| crystal | system | theory | remark | result |
|---|---|---|---|---|
| O_i defect in amorphous In-Ga-Zn oxide, cation ratio In:Ga:Zn = 1:1:2 | at a site where it rests at charge 0 as a peroxide ion, with O bonded to In at 2.17 Å, Zn at 2.25 Å, In at 2.31 Å, and O bonded to Zn at 1.95 Å, In at 2.12 Å, Fermi level at the conduction band minimum, against ½O2 | DFT-r2SCAN | a learned potential made the glass; not checked against measurements, and a related check on crystals missed; a single hole may be bound too weakly; one site in one model | defect formation energy, q = -1 -0.27 eV |
| surface-bound CH$_{2}$CHNCH on aluminum-terminated NiAl(100) | - | RPBE//rev-vdW-DF2 | the same calculation in rev-vdW-DF2 missed its lab check | ΔE$_{form}$ with CH$_{4}$, NH$_{3}$ and H$_{2}$ gases as the energy reference 3.80 eV |
| N on O's site in amorphous Ga-Zn oxide (Ga:Zn = 1:1) | at an O site originally bonded to Ga at 1.85 Å, Ga at 1.86 Å, Ga at 1.87 Å, Fermi level at the conduction band minimum, against ½N2 and ½O2 | HISS | a learned potential made the glass; not checked against measurements, and a related check on crystals missed; a single hole may be bound too weakly; one site in one model | defect formation energy, q = 0 4.87 eV |
| silicon vacancy near the interface between SiO$_{2}$ and Si$_{0.75}$Ge$_{0.25}$(001) strained to the Si lattice | 3.5 Å into the Si0.75Ge0.25 from interface 1, at a site bonded to 1 Ge + 3 Si, Fermi level at the VBM of Si0.75Ge0.25, against Si | DFT-HSE06 | one site in one model; a nearby site is lower; a lower state of another sort isn't counted; includes a wider rearrangement of the stack; not converged with the cell's size; not checked against measurements | formation energy (q = -1) 4.37 eV |
| amorphous indium gallium oxide (In:Ga = 1:1 in atomic ratio) with interstitial oxygen | at a site where it rests at charge 0 as a peroxide ion, with O bonded to Ga at 1.89 Å, In at 2.21 Å, and O bonded to In at 2.15 Å, Ga at 2.27 Å, In at 2.37 Å, Fermi level at the conduction band minimum, against ½O2 | DFT-r2SCAN | a learned potential made the glass; not checked against measurements, and a related check on crystals missed; one site in one model | defect formation energy, q = -2 -0.90 eV |
| atomic Si adsorbed on Si-terminated Mo3Si(110) precovered with 8.9 Si per nm² | 1.35 nm² cell | RPBE//rev-vdW-DF2 | the same calculation in rev-vdW-DF2 missed its lab check on clean surfaces | E$_{f}$ (vs. SiH$_{4}$(g), H$_{2}$(g)) -0.03 eV; change in E$_{ads}$ with respect to the pristine surface (positive = less strongly bound) 0.27 eV |
| CuCp adsorbed on Al/Cu-terminated θ-CuAl2(101) | - | r²SCAN+rVV10//rev-vdW-DF2 | the same calculation in rev-vdW-DF2 missed its lab check | ΔE$_{f}$ (vs. Cu(s), CH$_{4}$(g), H$_{2}$(g)) 5.60 eV |
| atomic Al adsorbed on Al-terminated Al3Ti(110) precovered with 5.7 Al(CH3) per nm² | 1.4 nm² cell | r²SCAN+rVV10//rev-vdW-DF2 | the same calculation in rev-vdW-DF2 missed its lab check on clean surfaces; the layer rearranges into a lower form than its reference; the search may have missed a lower arrangement of the layer | E$_{form}$ relative to bulk Al -0.16 eV; change in E$_{ads}$ with respect to the pristine surface (positive = less strongly bound) -0.23 eV |
| Cl on O's site in amorphous In-Ga-Zn oxide (In:Ga:Zn = 1:1:4) | at an O site originally bonded to Zn at 1.91 Å, Zn at 1.92 Å, In at 2.08 Å, Fermi level at the conduction band minimum, against ½Cl2 and ½O2 | HSE06 (relaxed in HSE06) | a learned potential made the glass; not checked against measurements; one site in one model; includes a lasting rearrangement of the glass | defect formation energy, q = +1 0.53 eV |
| Ni(cyclo[CCHCHCHCH])(NO) adsorbed on Ni/Si-terminated NiSi(010) (axes b < a < c) | - | rev-vdW-DF2 | this method missed its lab check; an adsorbate's ring lies on the surface, and has nearly left its metal | energy of formation from Ni(s), CH$_{4}$(g), NH$_{3}$(g), H$_{2}$O(g) and H$_{2}$(g) 6.69 eV |
| SiHI$_{2}$ adsorbed on silicon-terminated PtSi(011) (lattice axes b < a < c) with a precoverage of 6.3 I per nm² | 1.58 nm² cell | RPBE//rev-vdW-DF2 | the same calculation in rev-vdW-DF2 missed its lab check on clean surfaces | ΔE$_{form}$ with HI, SiH$_{4}$ and H$_{2}$ gases as the energy reference 0.88 eV; change in E$_{ads}$ with respect to the pristine surface (positive = less strongly bound) 2.73 eV |
| N on O's site in amorphous Ga-Zn oxide (Ga:Zn = 2:1) | mean over 3 sites with 2 Ga + 1 Zn around the defect's anion, Fermi level at the conduction band minimum, against ½N2 and ½O2 | DFT-HSE06 | a learned potential made the glass; not checked against measurements, and a related check on crystals missed | defect formation energy, q = -1 3.65 eV |
| H_i defect in amorphous In-Ga-Sn oxide, cation ratio In:Ga:Sn = 1:1:1 | mean over sites, Fermi level at the conduction band minimum, against ½H2 | DFT-HSE06 | a learned potential made the glass; not checked against measurements; some of its traps are shallow in r2SCAN, and may ionise in a larger cell | defect formation energy, q = -1 0.24 eV |
| substitutional zinc (Zn_Al) near the interface in an amorphous Al$_{2}$O$_{3}$-on-InGa$_{3}$Zn$_{2}$O$_{8}$ stack, both layers amorphous | 2.0 Å into the amorphous Al2O3 from interface 2, at a site bonded to 4 O, Fermi level at the VBM of amorphous InGa3Zn2O8, against hcp Zn and fcc Al | DFT-HSE06 | one site in one model; not converged with the cell's size; a hybrid's energy for a metal is a doubtful reference; not checked against measurements | formation energy (q = +1) 3.83 eV |
| O_i defect in amorphous In-Ga-Zn oxide, cation ratio In:Ga:Zn = 10:1:1 | at a site where it rests at charge 0 as a peroxide ion, with O bonded to In at 2.12 Å, Ga at 2.15 Å, and O bonded to In at 2.17 Å, In at 2.18 Å, Fermi level at the conduction band minimum, against ½O2 | DFT-r2SCAN | a learned potential made the glass; not checked against measurements, and a related check on crystals missed; one site in one model; includes a lasting rearrangement of the glass | defect formation energy, q = -2 -0.49 eV |
| Rh(PF$_{3}$)(ads) on (Al,Rh)-terminated RhAl(110) with P preadsorbed at 7.9 nm⁻² | 1.01 nm² cell | rev-vdW-DF2 | this method missed its lab check on clean surfaces; the surface itself rearranges; the layer rearranges into a lower form than its reference; the search may have missed a lower arrangement of the layer | energy of formation from Rh(s), HF(g), PH$_{3}$(g) and H$_{2}$(g) -2.60 eV; change in E$_{ads}$ with respect to the pristine surface (positive = less strongly bound) -0.44 eV |